Formula & Space group & System & Theory & Result \\
\hline
TiNbCN & P4/mmm & Nb-site Pb, 1 in every 8 substituted & GGA-PBEsol & density of states within about 0.4 eV of the Fermi energy 0.383 states/eV per atom \\
Ir$_{3}$Pt intermetallic & P6$_{3}$/mmc & (0001) face, 4.5 Å slab & GGA-PBEsol & mean NN distance 2.649 angstrom; distance between the top and bottom atomic planes of the slab 2.402 angstrom; min. internuclear distance 2.624 angstrom \\